Computed values

compound & method & remark & result \\
\hline
Al(111) [Fm-3m] deposited on CdP2(110) [Pna2_1], fit 3 & r²SCAN+rVV10 & this method failed a lab check: work of separation & ideal work of separation (W_sep) 0.878 J/m^2 \\
Ba3As14(010) [P2_1/c] deposited on MgGeN2(100) [Pna2_1] & r²SCAN+rVV10 & - & ideal work of separation (W_sep) 0.929 J/m^2; closest atomic contact across the interface 1.85 Å; interface dipole 0.498 eV \\